Computed values

manganese iron zinc nitride (Mn₂FeZnN) (P4/mmm); r2SCAN; mean atomic volume: 12 Å³/atom
H-type La2Si2O7 (P-1); r2SCAN; formation energy from the elements: -3.5 eV per atom
AgCu₁₅Zn₈Si₈S₃₂ (P1); r2SCANh; bandgap calculated with spin–orbit coupling (SOC): 2.52 eV; ρ_calc: 4.06 g/cm3; signed distance to the hull of all other phases (positive above): 6 meV per atom
Ca2Sb2O7 (Imma), (110) surface; r2SCAN; depth of the conduction band minimum below the vacuum level in semilocal DFT: 4.37 eV; E_vac − E_VBM (semilocal DFT): 7.18 eV
LiNiVO4 (P4322); r2SCAN+U; mean atomic volume: 10 Å³/atom
zirconium aluminum carbide (Zr₄AlC₃) (P6₃/mmc), F interstitial; revTPSS; change in total magnetic moment of the cell on adding one F atom: 0.00 μB
ThCr2Ge2C (P4/mmm), (101) surface; r2SCAN; surface energy σ: 1.4 J/m2
RuTe₇Se₃₂ (P1); HSE06; calculated Eg^dir: 0.94 eV
mercury beryllium telluride (HgBeTe₂) (I4̄2d), substitutional K on the Hg site; r2SCAN+rVV10, against HSE06's band edges; acceptor ionization energy: 0.25 eV; ionisation energy of the defect's deepest level with respect to the closer band edge: 0.25 eV
CaLaFeMoO₆ (Pc); r2SCAN+U; formation energy from the elements: -2.7 eV per atom
BaPt3Ga5 (Cmcm); r2SCAN, harmonic; lowest Γ-point optical phonon frequency (r2SCAN, negative if imaginary): 24 cm-1; r2SCAN maximum zone-center phonon frequency without the nonanalytic correction: 265 cm-1; lowest cell-doubling phonon frequency (r2SCAN, negative if imaginary): -34 cm-1; wavenumber of the largest imaginary mode at the r²SCAN level (written as negative, 0 if absent): -34 cm-1; highest r2SCAN phonon frequency: 277 cm-1
Ca-Au-Sn compound Ca₂Au₁₅Sn₂ (R3̄m), (101̄1) surface plane; r2SCAN; adsorption energy of COOH calculated with the r²SCAN functional: -1.19 eV; adsorption energy of HCOO calculated with the r²SCAN functional: -1.79 eV; r2SCAN adsorption energy difference (COOH minus HCOO): 0.599 eV
lead protactinium oxide (Pb₂Pa₂O₇) (Cmmm); HSE06; calculated Eg^dir: 3.77 eV
lithium manganese titanium oxide (Li₅Mn₉TiO₂₀) (P1); r2SCAN+U; ρ_calc: 4.19 g/cm3; signed distance to the hull of all other phases (positive above): 16 meV per atom; DOS at EF: 0.03 per eV per atom
La-Au-Ga compound La₂Au₁₂Ga₇ (P6̄), neutral Ga monovacancy, Ga-rich conditions; r2SCAN; formation enthalpy: 0.4 eV
titanium germanide (TiGe) (Cmcm); r2SCAN+rVV10; magnetic moment: 0.0 Bohr magnetons per atom
Pb₈Ge₇VF₄₈ (P1̄); r2SCAN; mean atomic volume: 14 Å³/atom
lutetium aluminum oxide (Lu₃Al₅O₁₂) (Ia3̄d); r2SCAN+U, at the ground state's structure; estimated depth of the Ce³⁺ 5d level below the conduction band edge: 0.90 eV
ordered In₀.₅Ga₀.₅O (Ima2); r2SCAN; formation energy from the elements: -1.5 eV per atom
MgZnTeSe (P3m1); r2SCAN+rVV10; ρ_calc: 4.50 g/cm3; signed distance to the hull of all other phases (positive above): 37 meV per atom; cohesive energy per atom: 3.13 eV per atom
Mg-Ag-Cd compound Mg₂Ag₅Cd (P4/mmm); r2SCAN+rVV10; Wulff-averaged surface energy: 1.198 J/m2; flatness of the equilibrium crystal shape: 1; crystal elongation from the Wulff construction: 1.01; particle sphericity from the Wulff construction: 0.96; formation energy ΔEf for a 5 nm crystallite: 0.047 eV per atom
tantalum tungsten beryllium boride (TaW₃BeB₃) (Pmm2); r2SCAN; bulk modulus B: 321 GPa
niobium iridium silicide (NbIrSi) (P6̄2m), (112̄1) surface plane; r2SCAN; surface energy σ: 2.1 J/m2
calcium platinum phosphide (Ca₂Pt₈P) (P6̄m2), (0001) surface plane; the study of adsorption in HSE06 (starting from r2SCAN's structures); ΔE_O* (HSE06): -0.07 eV; OH adsorption energy (HSE06): -0.17 eV; HSE06 adsorption energy of O relative to that of OH: 0.10 eV